Simulation summary

With PBEsol ΔSCF on r2SCAN+rVV10 geometries, we obtain for a surface Ru atom (bonded to H, 6 Al and 4 Ru, and to C and B of the adsorbate; 0.1 Å above the adsorbate-free surface's top heavy atom; one of 2 alike) beside intact adsorbed BMe3 on clean RuAl(110) slab (coverage 1.00 per nm²) (remark: its lab check passed, but had no case like this) a Ru 3d5/2 BE shift from the substrate signal of 0.19 eV.